Calculated properties

## Ca2VO4Br (Pbcm, no. 57)
DFT-r2SCAN results
energy separation ΔE to the next valence band: 0.00 eV